| crystal | system | theory | remark | desorption energy of both gaseous products [eV] |
|---|---|---|---|---|
| hydroxylated (-111)-oriented monoclinic HfO2 bearing 2.3 terminal hydroxyls and 2.3 bridging hydroxyls (OH) per nm² | etch step *Hf + *OH + HCl(g) + H2O(g) → *Hf-Cl + H2O(g) + H2O(g) (HCl turning OH into H2O, with H2O as the proton's relay), 1.31 nm² cell | rev-vdW-DF2//r2SCAN+rVV10 | not checked against measurements; a better way to the gas may need less | 2.34 |
| (0001) surface of AlN with 3/4 of the first-layer aluminum atoms bonded to NH2 and 1/4 to NH3 | etch step *Al + *NH2 + HF(g) + NH3(g) → *Al-F + NH3(g) + NH3(g) (HF turning NH2 into NH3, with NH3 as the proton's relay), 1.00 nm² cell | HSE06-D3(BJ)//r2SCAN+rVV10 | not checked against measurements; includes a rearrangement after desorption; the polar slab has an unscreened field | -1.91 |
| α-cristobalite SiO2(101) surface with 2.4 trimethylsiloxy groups/nm² and 2.4 OH/nm² | etch step (*O)Si(CH3)3 + HF(g) + NH3(g) → (*O)SiF(CH3)2 + CH4(g) + NH3(g) (HF replacing CH3, with NH3 as the proton's relay), 1.63 nm² cell | rev-vdW-DF2//r2SCAN+rVV10 | not checked against measurements; a better way to the gas may need less | 0.61 |